Simulation summary

r²SCAN+rVV10//rev-vdW-DF2 predicts that cleavage of bromine from surface-bound MoOBr₃, with MoOBr₂ and Br both staying adsorbed, on Mo₅Si₃(110) terminated by silicon (remark: this method puts whole depositions too far uphill) has an energy of reaction with all species adsorbed separately of -0.96 eV.